First-principles data

| crystal | space group | method | result |
|---|---|---|---|
| La<sub>2</sub>PdRu | Amm2 | DFT (r2SCAN) | orbital-resolved DOS at E<sub>F</sub> for La 5d (eV⁻¹ per La atom) 0.47; orbital-resolved DOS at E<sub>F</sub> for La 4f (eV⁻¹ per La atom) 0.040; orbital-resolved DOS at E<sub>F</sub> for Ru 4d (eV⁻¹ per Ru atom) 0.28; orbital-resolved DOS at E<sub>F</sub> for Pd 4d (eV⁻¹ per Pd atom) 0.074 |
| LiBaPd2Ge2 | P-3m1 | DFT (r2SCAN) | orbital-resolved DOS at E<sub>F</sub> for Ba 5d (eV⁻¹ per Ba atom) 0.64; orbital-resolved DOS at E<sub>F</sub> for Pd 4d (eV⁻¹ per Pd atom) 0.24; orbital-resolved DOS at E<sub>F</sub> for Ge 4s (eV⁻¹ per Ge atom) 0.037; orbital-resolved DOS at E<sub>F</sub> for Ge 4p (eV⁻¹ per Ge atom) 0.56 |
| NaAg2US4 | I-4m2 | DFT (r2SCAN) | orbital-resolved DOS at E<sub>F</sub> for Ag 4d (eV⁻¹ per Ag atom) 0.021; orbital-resolved DOS at E<sub>F</sub> for U 6d (eV⁻¹ per U atom) 0.011; orbital-resolved DOS at E<sub>F</sub> for U 5f (eV⁻¹ per U atom) 0.44; orbital-resolved DOS at E<sub>F</sub> for S 3p (eV⁻¹ per S atom) 0.027 |
| BaPd<sub>3</sub>Sn | Imma | DFT (r2SCAN) | orbital-resolved DOS at E<sub>F</sub> for Ba 5d (eV⁻¹ per Ba atom) 0.25; orbital-resolved DOS at E<sub>F</sub> for Pd 4d (eV⁻¹ per Pd atom) 0.24; orbital-resolved DOS at E<sub>F</sub> for Sn 5s (eV⁻¹ per Sn atom) 0.040; orbital-resolved DOS at E<sub>F</sub> for Sn 5p (eV⁻¹ per Sn atom) 0.75 |
| Ca<sub>2</sub>CuPt<sub>3</sub>Sb<sub>4</sub> | P-4m2 | DFT (r2SCAN) | orbital-resolved DOS at E<sub>F</sub> for Ca 3d (eV⁻¹ per Ca atom) 0.17; orbital-resolved DOS at E<sub>F</sub> for Pt 5d (eV⁻¹ per Pt atom) 0.24; orbital-resolved DOS at E<sub>F</sub> for Cu 3d (eV⁻¹ per Cu atom) 0.10; orbital-resolved DOS at E<sub>F</sub> for Sb 5s (eV⁻¹ per Sb atom) 0.044; orbital-resolved DOS at E<sub>F</sub> for Sb 5p (eV⁻¹ per Sb atom) 0.34 |
| Li4MgRh3O8 | R-3m | DFT (r2SCAN) | orbital-resolved DOS at E<sub>F</sub> for Rh 4d (eV⁻¹ per Rh atom) 0.23; orbital-resolved DOS at E<sub>F</sub> for O 2p (eV⁻¹ per O atom) 0.051 |
| Ni11As8 | P41212 | DFT (r2SCAN) | orbital-resolved DOS at E<sub>F</sub> for Ni 3d (eV⁻¹ per Ni atom) 0.50; orbital-resolved DOS at E<sub>F</sub> for As 4s (eV⁻¹ per As atom) 0.068; orbital-resolved DOS at E<sub>F</sub> for As 4p (eV⁻¹ per As atom) 0.32 |
| Ru<sub>5</sub>VZr<sub>4</sub> | P4/mmm | DFT (r2SCAN) | orbital-resolved DOS at E<sub>F</sub> for Zr 4d (eV⁻¹ per Zr atom) 0.24; orbital-resolved DOS at E<sub>F</sub> for V 3d (eV⁻¹ per V atom) 0.78; orbital-resolved DOS at E<sub>F</sub> for Ru 4d (eV⁻¹ per Ru atom) 0.28 |
| MnPt<sub>6</sub>Sc | P4/mmm | DFT (r2SCAN) | orbital-resolved DOS at E<sub>F</sub> for Sc 3d (eV⁻¹ per Sc atom) 0.27; orbital-resolved DOS at E<sub>F</sub> for Mn 3d (eV⁻¹ per Mn atom) 0.25; orbital-resolved DOS at E<sub>F</sub> for Pt 5d (eV⁻¹ per Pt atom) 0.85 |
| CrMn2Ni | P4/mmm | DFT (r2SCAN) | orbital-resolved DOS at E<sub>F</sub> for Cr 3d (eV⁻¹ per Cr atom) 0.49; orbital-resolved DOS at E<sub>F</sub> for Mn 3d (eV⁻¹ per Mn atom) 0.17; orbital-resolved DOS at E<sub>F</sub> for Ni 3d (eV⁻¹ per Ni atom) 0.67 |
| YAu7Ga5 | Imm2 | DFT (r2SCAN) | orbital-resolved DOS at E<sub>F</sub> for Y 4d (eV⁻¹ per Y atom) 0.41; orbital-resolved DOS at E<sub>F</sub> for Au 5d (eV⁻¹ per Au atom) 0.062; orbital-resolved DOS at E<sub>F</sub> for Ga 4s (eV⁻¹ per Ga atom) 0.060; orbital-resolved DOS at E<sub>F</sub> for Ga 4p (eV⁻¹ per Ga atom) 0.19 |
| AuPdTa<sub>6</sub> | Pm-3 | DFT (r2SCAN) | orbital-resolved DOS at E<sub>F</sub> for Ta 5d (eV⁻¹ per Ta atom) 1.61; orbital-resolved DOS at E<sub>F</sub> for Pd 4d (eV⁻¹ per Pd atom) 0.55; orbital-resolved DOS at E<sub>F</sub> for Au 5d (eV⁻¹ per Au atom) 0.30 |